Simulation summary

r²SCAN predicts that PbZnSnSe4 (I-4) (-1% uniaxial strain along [001]) has a mean transverse strain of 0.258 %. GGA-PBE predicts that InGaNAs (Pmm2) has a volume of 19.4 Å³ per atom. GGA-PBE gives TiFeO3 (Cmcm) a density of states within about 0.2 eV of the Fermi level of 0.418 states/eV per atom, a spin polarisation near the Fermi level of -99.52 % and a largest spin moment on one atom of 3.467 μB. In experiments on TiFeO3 (R-3), the ordered moment is 4 μB (for Fe, approximate, neutron diffraction). PET-OMAD-S (machine-learned potential) predicts that YInN2 (P21/m) has a formation energy of -0.85 eV per atom. GGA-PBEsol predicts that PrNi2B2C (I4/mmm) has a volume of 10.8 Å³ per atom. PBE+D3(BJ) gives VOF3 (P21/c) a shortest distance from V to another atom of 1.572 Å. EAM (force field) predicts that Mg7Ta (Fm-3m) (+3% uniaxial strain along [001], other dimensions held) has an energy relative to the unstrained cell of 3.812 meV/atom and a uniaxial stress, positive in tension of 1.804 GPa. PET-OMAD-S (machine-learned potential) gives a two-dimensional (2D) nanosheet of WSe2 (+3% uniaxial strain in its plane, at right angles to a shortest lattice vector) an energy relative to the unstrained cell of 9.836 meV/atom and a uniaxial stress, positive in tension of 3.179 N/m.